Q: What does PBEsol+DMFT give for La-438 (space group I4/mmm, tetragonal) (at p = 6 GPa)?
A: The highest long-lived on-site d-electron moment in the paramagnetic (PM) phase is 0.478 μ_B, the maximum instantaneous local moment of a d shell is 1.052 μ_B and the mass enhancement m*/m is 3.287.

Q: What does PBEsol+DMFT give for Sc4IrCoPd2 (space group R-3m, rhombohedral)?
A: The highest long-lived on-site d-electron moment in the paramagnetic (PM) phase is 0.218 μ_B, the maximum instantaneous local moment of a d shell is 1.432 μ_B and the mass enhancement m*/m is 1.110.